{"compound": "Zr2Ti3Ir", "space_group": "R-3m", "system": "Ta substituting for Zr, 1 in 8", "method": "SG4", "substitution energy [eV]": 0.36}
{"compound": "Ca3YAu4", "space_group": "Im-3m, no. 229", "system": "point defect Na(Ca), on 1 of 12 sublattice sites", "method": "r2SCAN+SOC", "substitution energy [eV]": 1.10}
{"compound": "NbW3Se7Te", "space_group": "P3m1, no. 156", "system": "point defect P(Se) (site 4 of 7), on 1 of 21 sublattice sites", "method": "r2SCAN+D3(BJ)", "substitution energy [eV]": 1.54}
{"compound": "ScTaCr4", "space_group": "F-43m, no. 216", "system": "point defect Zr(Sc), on 1 of 4 sublattice sites", "method": "HSE06", "substitution energy [eV]": -0.45}
{"compound": "MgGeN2", "space_group": "I-42d, no. 122", "system": "point defect S(N), on 1 of 20 sublattice sites", "method": "r2SCAN", "substitution energy [eV]": 2.68}
{"compound": "LiSr3Ru2O9", "space_group": "P-3, no. 147", "system": "point defect Ba(Sr) (site 1 of 2), on 1 of 9 sublattice sites", "method": "PBEsol", "remark": "doubtful: the cell's symmetry or starting geometry may have kept it from a lower structure", "substitution energy [eV]": 0.01}
{"compound": "Cd2HfSnO6", "space_group": "R3", "system": "Al substituting for Sn, 1 in 4", "method": "r2SCAN", "substitution energy [eV]": -0.97}
{"compound": "L10 VIr", "space_group": "P4/mmm, no. 123", "system": "point defect Pt(V), on 1 of 16 sublattice sites", "method": "r2SCAN", "substitution energy [eV]": 0.25}
{"compound": "BaAg2SnS3Se", "space_group": "P1, no. 1", "system": "point defect Cu(Ag) (site 2 of 2), on 1 of 8 sublattice sites", "method": "PET-OMat-S (machine-learned potential)", "substitution energy [eV]": 0.01}
{"compound": "RuRhNiAl3", "space_group": "P4mm", "system": "Ge substituting for Al (next to 6 Al, 4 Ni and 4 Ru), 1 in 12", "method": "LDA", "remark": "doubtful: it includes the strain energy of another functional's geometry", "substitution energy [eV]": 0.79}
{"compound": "Y4CuIn", "space_group": "P21/m, no. 11", "system": "point defect Sc(Y) (12-fold site), on 1 of 16 sublattice sites", "method": "HSE06", "substitution energy [eV]": 0.17}
{"compound": "VPt3S8", "space_group": "P-3m1, no. 164", "system": "point defect Rh(Pt) (site 1 of 2), on 1 of 9 sublattice sites", "method": "r2SCAN+D3(BJ)", "substitution energy [eV]": -0.03}
{"compound": "SrAl4O7", "space_group": "C2/c, no. 15", "system": "point defect Zr(Al) (site 1 of 2), on 1 of 8 sublattice sites", "method": "MACE-MPA-0 (machine-learned potential)", "substitution energy [eV]": 0.34}
{"compound": "ScRhGa5", "space_group": "P4/mmm, no. 123", "system": "point defect Ni(Rh), on 1 of 4 sublattice sites", "method": "PBEsol", "substitution energy [eV]": 0.56}
{"compound": "L12 Pt3Ag", "space_group": "Pm-3m", "system": "Pb substituting for Ag, 1 in 8", "method": "PET-OMat-S (machine-learned potential)", "substitution energy [eV]": -0.15}
{"compound": "TiTaNbMo6", "space_group": "Fmm2, no. 42", "system": "point defect Hf(Nb), on 1 of 4 sublattice sites", "method": "HSE06", "remark": "doubtful: it includes the strain energy of another functional's geometry", "substitution energy [eV]": 0.71}